When rhombohedral GaAlAsSb (R3m) is calculated with DFT-LDA, the cell volume per atom is 25.3 Å³/atom.
When monoclinic MgZn3O4 (Cm) is calculated with rigid-ion Morse (force field), the cell volume per atom is 11.7 Å³/atom.